Calculated properties

At the HISS level, trigonal Pd2In3 (space group P-3m1, No. 164) shows a lowest optical phonon at the zone centre (negative if imaginary) of 89.68 cm⁻¹.
According to MACE-MPA-0 (machine-learned potential), Zn4S2SeTe (space group I-42m) has a lowest optical phonon at the zone centre (negative if imaginary) of 68.41 cm⁻¹.
At the PBEsol level, tetragonal SrMgAl3 (space group I-4m2, No. 119) shows a lowest optical phonon at the zone centre (negative if imaginary) of 115.8 cm⁻¹, a resistivity from phonons at 300 K (in the basal plane) of 11.96 μΩ cm, a resistivity from phonons at 300 K (along c) of 32.23 μΩ cm, an electron-phonon coupling constant λ of 0.234 and an electrons' mean free path at 300 K of 15.79 nm.
At the r2SCAN level, chalcopyrite ZnSnAs2 (space group I-42d, No. 122) (+1% biaxial strain in the (001) plane) shows a lowest optical phonon at the zone centre (negative if imaginary) of 66.65 cm⁻¹.
At the r2SCAN level, monoclinic Cs2KRbAu2P2 (space group Pm, No. 6) shows a lowest optical phonon at the zone centre (negative if imaginary) of 32.07 cm⁻¹.
At the PBEsol level, AlGeP (space group R3m) shows a lowest optical phonon at the zone centre (negative if imaginary) of 68.04 cm⁻¹.
According to PET-MAD-S 1.6 (machine-learned potential), rhombohedral Al6BAs7 (space group R3m, No. 160) has a lowest optical phonon at the zone centre (negative if imaginary) of 41.28 cm⁻¹.
At the PET-MAD-S 1.6 (machine-learned potential) level, trigonal CsCdTlCl6 (space group P312, No. 149) shows a lowest optical phonon at the zone centre (negative if imaginary) of 47.83 cm⁻¹.